Simulation summary

1. V8MgO20 (Pm): r²SCAN+rVV10 compression modulus 58 GPa
2. InTaHf2C2 (P6_3/mmc): r²SCAN compression modulus 173 GPa
3. Pb2OSe (C2/c): r²SCAN compression modulus 32 GPa
4. Nd4AsTe3 (C2/m): r²SCAN+rVV10 compression modulus 65 GPa
5. CoZr5Sb3 (P6_3/mcm): r²SCAN compression modulus 123 GPa
6. ordered Mg0.75Cd0.25O (Pm-3m): r²SCAN compression modulus 160 GPa
7. Ho4GaGe3 (Pmm2): r²SCAN compression modulus 87 GPa
8. VNiF6 (R-3): r²SCAN compression modulus 34 GPa